Computed values

Crystal	System	Functional	Remark	Result
gaseous Nb(OEt)⁺	quartet, cation of: ethoxoniobium	ωB97X-D3(BJ)	-	zero-point energy correction 1.918 eV
gaseous SeCl(OiPr)⁺	doublet, cation of: chloro(isopropoxo)selenium	ωB97X-D3(BJ)	the ion is at best metastable	zero-point energy correction 2.726 eV
gaseous Mo(NtBu)(NMe2)⁺	triplet, cation of: (tert-butylimido)(dimethylamido)molybdenum	ωB97X-D3(BJ)	a ground state's spin is unsure	zero-point energy correction 5.713 eV
gaseous Ta(SiMe3)Cl4⁻	doublet, anion of: tetrachloro(trimethylsilyl)tantalum	ωB97X-D3(BJ)	-	zero-point energy correction 3.164 eV
gaseous HfCl2(OH)2⁺	doublet, cation of: dichlorodihydroxohafnium	ωB97X-D3(BJ)	-	zero-point energy correction 0.773 eV; min. harmonic vib. freq. 79 cm^-1; ω_max (harmonic) 3930 cm^-1
gaseous CaI⁻	singlet, anion of: calcium monoiodide	ωB97X-D3(BJ)	-	zero-point energy correction 0.014 eV; harmonic vibrational frequency 221 cm^-1
gaseous SiF2(NH3)	name: amminedifluorosilicon	ωB97X-D3(BJ)	-	zero-point energy correction 1.195 eV; min. harmonic vib. freq. 54 cm^-1; ω_max (harmonic) 3618 cm^-1
gaseous TiS	name: titanium monosulfide	ωB97X-D3(BJ)	-	zero-point energy correction 0.038 eV; harmonic vibrational frequency 607 cm^-1